Computed values

r²SCAN predicts that FeIrSbO6 (P-421m, #113) has a density of 7.86 g/cm³ and a cohesive energy of 4.83 eV/atom.
r²SCAN predicts that inverse spinel Mn2FeO4 (Imma, #74) has a density of 4.99 g/cm³, an energy above competing phases of 22 meV/atom and a cohesive energy of 5.13 eV/atom.